Al(CH3)3I* → Al(CH3)2I* + CH3* on aluminum-terminated D0₂₃-phase ZrAl3(110) by RPBE//rev-vdW-DF2 (remark: this method puts whole depositions too far uphill; an adsorbate has partly split) -> reaction energy with each species adsorbed separately -0.21 eV